* CaCeGa4 in P6/mmm: r2SCAN meta-GGA volume 22.9 Å³ per atom